Simulation summary

MACE-MPA-0 (machine-learned potential) run on Ti6Ga2C (Fm-3m) finished: B0 = 139 GPa
r2SCAN+D3(BJ) run on CrI2 (Cmc21) finished: B0 = 17 GPa
PET-OMat-S (machine-learned potential) run on ZrTi₆C₂N₅ (#8) finished: B0 = 251 GPa
PET-OMAD-S (machine-learned potential) run on Ti₅ZnCd₂ (#139) finished: B0 = 102 GPa
MACE-MPA-0 (machine-learned potential) run on In₆Ga₂N (#225), fixed Sc₆Ga₂N cell finished: B0 = 115 GPa
SevenNet-l3i5 (machine-learned potential) run on Na₂TlPO₄ (#121) finished: B0 = 48 GPa
DFT (r2SCAN) run on Cu₂PbSeS₂ (#9) finished: B0 = 63 GPa
PET-OMat-S (machine-learned potential) run on YAgCuPb (F-43m) finished: B0 = 70 GPa
MACE-MPA-0 (machine-learned potential) run on Pd₂Bi (#36) finished: B0 = 97 GPa
rVV10 run on ZrPtSSe₃ (#6) finished: B0 = 41 GPa
DFT (r2SCAN) run on AgIn3P2Te2 (P-4m2) finished: B0 = 53 GPa
hybrid DFT (HSE06) run on Mg₄IrAuIn₂ (#187) finished: B0 = 81 GPa
DFT (r2SCAN) run on Cd₈Ge (#139) finished: B0 = 58 GPa
DFT (PBEsol) run on Cd₇Al (#225) finished: B0 = 62 GPa
SevenNet-l3i5 (machine-learned potential) run on Ba₂TcS₄ (#139) finished: B0 = 54 GPa
SevenNet-0+D3(BJ) (machine-learned potential) run on Cs2MgCdAg2S4 (C222) finished: B0 = 23 GPa
r2SCAN+D3(BJ) run on PdS₂Br₆ (#2) finished: B0 = 14 GPa
PET-OMAD-S (machine-learned potential) run on seifertite (SiO2) (Pbcn) finished: B0 = 303 GPa [measured: SiO2 (amorphous, fused silica): bulk modulus = 36.9 GPa (Corning 7940)]
DFT (PBEsol) run on TiZnMg₂ (#123) finished: B0 = 70 GPa
hybrid DFT (HSE06) run on YCuAlGa (#36) finished: B0 = 86 GPa
DFT (PBEsol) run on ZnHfO₃ (#161) finished: B0 = 188 GPa
DFT (PBEsol) run on BaSrTe2O8 (P-3m1) finished: B0 = 46 GPa
DFT (PBEsol) run on CdBr3 (C2) finished: B0 = 4 GPa
PET-OMat-S (machine-learned potential) run on ZrHfSi (#139) finished: B0 = 119 GPa